Simulation summary

1. tetragonal W2B (tungsten boride) (space group I4/mcm, tetragonal): DFT (r2SCAN) bulk modulus B0 348 GPa